compound, space group, system, theory, remark, result
Ti2NbSn, No. 63, -, LDA, -, density of states within about 0.2 eV of the Fermi energy 0.931 states/eV per atom
MgPt2Si2, C2/m, "(010) surface, 13.7 Å film", LDA, -, density of states within about 0.2 eV of the Fermi energy 0.325 states/eV per atom
Mg6Ir2Rh, -, "(0001) film, about 8 Å thick (on the ordered crystal's own axes), with Hg for the outermost Mg", HSE06, -, density of states within about 0.2 eV of the Fermi energy 0.369 states/eV per atom
CeSn, No. 194, -, HSE06, -, density of states within about 0.2 eV of the Fermi energy 0.456 states/eV per atom; mean Fermi speed 2.252 10⁵ m/s
Sc3Zn7Ga2 (100), No. 12, slab thickness = 4.2 Å, LDA, doubtful, density of states within about 0.2 eV of the Fermi energy 0.696 states/eV per atom
WNi4, I4/m, "(101) surface, 6.0 Å film", HSE06, -, density of states within about 0.2 eV of the Fermi energy 0.643 states/eV per atom
Ga5Ge (010), No. 65, slab thickness = 11.9 Å, PBEsol, doubtful, density of states within about 0.2 eV of the Fermi energy 0.409 states/eV per atom
CaMg4Au2 (001), No. 136, slab thickness = 4.4 Å, vdW-DF-cx, -, density of states within about 0.2 eV of the Fermi energy 0.392 states/eV per atom
Ag4Zn5 (100), No. 139, slab thickness = 4.1 Å, r²SCAN+SOC, -, density of states within about 0.2 eV of the Fermi energy 0.480 states/eV per atom
Nb2AsP (010), No. 44, slab thickness = 15.3 Å, r2SCAN, -, density of states within about 0.2 eV of the Fermi energy 0.430 states/eV per atom
Pd8AuIn2, C2/m, "(110) surface, 7.7 Å film", HISS, -, density of states within about 0.2 eV of the Fermi energy 0.270 states/eV per atom
CaMgYZn, No. 216, -, PBEsol, -, density of states within about 0.2 eV of the Fermi energy 0.758 states/eV per atom; mean Fermi speed 4.036 10⁵ m/s; G_VRH 24.34 GPa; isotropic Young's modulus in the Voigt–Reuss–Hill (VRH) scheme 61.12 GPa; stiffness matrix element C11 59.94 GPa; stiffness matrix element C12 32.59 GPa
BaAg2BiAs, No. 129, -, r2SCAN, doubtful, density of states within about 0.2 eV of the Fermi energy 0.294 states/eV per atom
Ta2VRu5 (100), No. 55, slab thickness = 10.7 Å, BEEF-vdW, -, density of states within about 0.2 eV of the Fermi energy 0.782 states/eV per atom
Au3Ag8 (100), No. 12, slab thickness = 13.1 Å, r2SCAN, -, density of states within about 0.2 eV of the Fermi energy 0.272 states/eV per atom
Sr2NiCu (11-20), No. 160, slab thickness = 8.3 Å, HSE06, -, density of states within about 0.2 eV of the Fermi energy 0.549 states/eV per atom
HfZr5Ru4, No. 123, -, optB88-vdW, -, density of states within about 0.2 eV of the Fermi energy 0.556 states/eV per atom
TaNb2W2Mo, No. 65, -, PBEsol, -, density of states within about 0.2 eV of the Fermi energy 0.671 states/eV per atom; G_VRH 86.80 GPa; isotropic Young's modulus in the Voigt–Reuss–Hill (VRH) scheme 233.2 GPa; Poisson's ratio (Hill) 0.343; longitudinal sound velocity vl (polycrystalline) 5.095 km/s; polycrystalline shear wave velocity 2.488 km/s
FePt4Zn (110), No. 123, slab thickness = 5.8 Å, r2SCAN, -, density of states within about 0.2 eV of the Fermi energy 0.760 states/eV per atom; electron spin polarization in an energy window around EF -26.65 %; maximum local spin moment 3.470 μ_B
BaPtGa3, No. 107, -, r²SCAN-L, -, density of states within about 0.2 eV of the Fermi energy 0.480 states/eV per atom
W4Mo3 (110), No. 12, slab thickness = 4.3 Å, PBEsol, -, density of states within about 0.2 eV of the Fermi energy 1.106 states/eV per atom
GaSnBi, No. 107, -, PBEsol+D3(BJ), -, density of states within about 0.2 eV of the Fermi energy 0.522 states/eV per atom; mean Fermi speed 10.93 10⁵ m/s
ScPtGe, Pnma, "(001) surface, 11.1 Å film", HSE03, doubtful, density of states within about 0.2 eV of the Fermi energy 0.408 states/eV per atom
Ti3VC2P2, No. 156, -, WC, -, density of states within about 0.2 eV of the Fermi energy 0.512 states/eV per atom
Ru2Co2NiAl5, Amm2, "(010) surface, 8.1 Å film", HSE06, -, density of states within about 0.2 eV of the Fermi energy 0.309 states/eV per atom; electron spin polarization in an energy window around EF -1.50 %; maximum local spin moment 1.828 μ_B
Hf2Se3 (010), No. 11, slab thickness = 7.3 Å, r2SCAN, -, density of states within about 0.2 eV of the Fermi energy 0.348 states/eV per atom
Ti2Ru3Ni2Al3, P4mm, -, optPBE-vdW, -, density of states within about 0.2 eV of the Fermi energy 0.381 states/eV per atom
NbPtGe, Pnma, "(010) surface, 9.8 Å film", PBEsol, -, density of states within about 0.2 eV of the Fermi energy 0.725 states/eV per atom
IrInO4 (001), No. 14, slab thickness = 13.1 Å, r2SCAN, -, density of states within about 0.2 eV of the Fermi energy 0.414 states/eV per atom
Rh2CuAl8, C2/m, "(010) surface, 6.8 Å film", r2SCAN, -, density of states within about 0.2 eV of the Fermi energy 0.453 states/eV per atom
InSbTe4, No. 12, -, mBEEF, -, density of states within about 0.2 eV of the Fermi energy 0.548 states/eV per atom
Zr4N5, I4/m, -, HSE06, -, density of states within about 0.2 eV of the Fermi energy 0.162 states/eV per atom